Computed values

Zr₅CN₄ in C2/m, No. 12 by DFT-r2SCAN => calculated band gap 0.00 eV
HfSiC2 in P3m1 by DFT-PBE => calculated band gap 0.87 eV
CoNi₄Cu₅ in P6̄m2, No. 187 by DFT-PBE (remark: doubtful: it includes the strain energy of another functional's geometry) => formation energy 0.10 eV/atom
Co3PtSi4 in R3 by GFN1-xTB (tight binding) => bulk modulus 146 GPa
Ga₃NAs₂ in P3m1, No. 156 by DFT (LDA) => volume 18.4 Å³/atom
BaLiAgGeSe₄ in I4̄, No. 82, +2% uniaxial strain along [001] by DFT-PBEsol => calculated smallest direct gap 0.658 eV
silicon dioxide in P3₁21, No. 152, at 9 GPa by DFT-r2SCAN (remark: doubtful: it includes the strain energy of another functional's geometry) => enthalpy relative to the rutile structure 78.42 meV/atom
La₂MnAlO₆ in P4/mmm, No. 123, at 8 GPa by CHGNet 0.3.0 (machine-learned potential) => volume 11.2 Å³/atom
GaAl₆P₇ in R3m, No. 160 by DFT (LDA) => calculated smallest direct gap 2.051 eV
SiGe₁₅ in P3m1, No. 156, +1% biaxial strain in the (0001) plane by DFT-PBEsol (remark: doubtful) => energy relative to the unstrained cell 2.269 meV/atom
SnAs₂CSe₅ in P3m1, No. 156 by rev-vdW-DF2 => density 5.788 g/cm³, mean distance to the nearest neighbour 2.634 Å, lattice constant a 3.798 Å, lattice constant c 15.51 Å, mean distance from the Sn site to its 6 nearest neighbours 2.912 Å
Sr₂HfTaO₆ in I4/m, No. 87 by DFT-PBEsol => volume 13.2 Å³/atom
PbSnO₂ in P4/nmm, No. 129 by rev-vdW-DF2 => bulk modulus 33 GPa
LaNbSe4 in P-4m2 by DFT-PBEsol => volume 25.0 Å³/atom
Cd4Al6O12S in I-43m by PET-OMat-S+D3(BJ) (machine-learned potential) => volume 15.2 Å³/atom
Ge₂Sb₄SeTe₇ in Cm, No. 8, -2.4% uniaxial strain along [010], other dimensions held by rVV10 => energy relative to the unstrained cell 4.509 meV/atom, uniaxial stress, positive in tension -1.925 GPa
NaInS2 in Pna21 by DFT-PBE => electron effective mass 0.30 m_e
SnSiGe₂ in Pm, No. 6, -1.5% biaxial strain in the (100) plane by DFT-r2SCAN => longest distance from Sn to its first shell of neighbours 2.630 Å, strain normal to the (100) plane 0.849 %
ferrous selenide, ultrathin sheet, +2% uniaxial strain along a shortest lattice vector, other dimensions held by MACE-MPA-0 (machine-learned potential) => lowest optical phonon at the zone centre (negative if imaginary) 103.6 cm⁻¹
HfWN₂ in P3m1, No. 156 by DFT-PBE (remark: doubtful) => formation energy -0.63 eV/atom
Ga₂AlN₂As in P3m1, No. 156 by PBE+D3(BJ) => density of states within about 0.4 eV of the Fermi level 0.152 states/eV per atom
W₂Mo₃N₅ in P6̄m2, No. 187, +2.4% uniaxial strain along [0001] by DFT (LDA) (remark: doubtful: it includes the strain energy of another functional's geometry) => energy relative to the unstrained cell 26.64 meV/atom
B2AlN3 in P3m1 by DFT-PBEsol => lattice constant a 2.738 Å, lattice constant c 13.62 Å, density 3.404 g/cm³, mean distance to the nearest neighbour 1.611 Å
Na₃AlP₂ in C2/c, No. 15 by GLLB-SC (remark: doubtful) => hole mass (harmonic mean over directions) 1.034 m_e